Simulation summary

Crystal & Case & Method & Remark & Result \\
\hline
thermal ALD MoSi₂ (substrate: hexagonal MoSi₂(101̄1), termination: Si, pulse order: Mo(PF₃)₆, SiH₃N(CH₃)₂) & doses: 10 Pa for 2 s then 100 Pa for 10 s, with 5 s purges & a mean-field microkinetic model on optB88-vdW//rev-vdW-DF2 (worse than guessing on published processes) & this model missed its lab check; saturation is unsure, as dense layers rebuild the surface; no growth of MoSi2, with solid SiC favoured; that may be false, as this functional puts deposition too far uphill & net Mo growth per cycle (100 °C) 0.00 atoms/nm²; net Si growth per cycle (100 °C) 0.00 atoms/nm² \\
thermal ALD of Mo on Mo(110) from Mo((CH3)3CN)2Cl2, then CH3CH(CH3)OH & doses: 10 Pa for 2 s then 100 Pa for 10 s, with 5 s purges & a mean-field microkinetic model on RPBE//rev-vdW-DF2 (worse than guessing on published processes) & this model missed its lab check; the model has no sink for the precursor's carbon, so any that stays limits growth; no growth of Mo, with solid Mo2C favoured; that may be false, as this functional puts deposition too far uphill & net Mo growth per cycle (200 °C) 0.00 atoms/nm² \\